compound	space group	system	functional	remark	result
ZrSnSe4	C2/m	sheet, 1 layer	PET-OMAD-S (machine-learned potential)	doubtful: it includes the strain energy of another functional's geometry	enthalpy of formation -0.78 eV/atom
RhCo(11-20) surface	R-3m, no. 166	film 6.5 angstroms in thickness	DFT-PBE	-	workfunction 4.47 eV
Pt2Al3	P-3m1, no. 164	-	DFT-r2SCAN	-	DOS within ~0.4 eV of E_F 0.178 states/eV per atom
TaMn2Al(110) surface	Fm-3m, no. 225	film 4.2 angstroms in thickness	MACE-MPA-0 (machine-learned potential)	-	E_surf 2.23 J/m2
MgV2O6(110) surface	C2/m, no. 12	film 9.6 angstroms in thickness	PBE+U	-	ionization energy 7.14 eV
Ga3AsP2(100) surface	Cmc2_1, no. 36	film 5.8 angstroms in thickness	vdW-DF-cx	-	ionization energy 5.41 eV
HfS2	-	nanosheet	DFT-HSE06	-	ionization energy 6.86 eV
WSeTe	-	neutral W antisite on the Se site (W_Se) in a sheet, 36-atom simulation cell	DFT-r2SCAN	-	thickness excluding van der Waals radii 3.541 Å; average outward displacement of the defect's nearest neighbors 0.102 Å; largest displacement of a host atom 0.129 Å
MgCdZn2O4	Pm, no. 6	-	DFT-PBE	-	CBM effective mass 0.17 m₀
PtSn4	Ccce	-	DFT-r2SCAN	doubtful: it includes the strain energy of another functional's geometry	enthalpy of formation -0.22 eV/atom
LiAgI2O6	P3	-	WC	doubtful: it includes the strain energy of another functional's geometry	enthalpy of formation -0.49 eV/atom
Heusler MnRh2Ge(110) surface	-	film 6.4 angstroms in thickness	PW91	doubtful: it includes the strain energy of another functional's geometry	E_surf 1.45 J/m2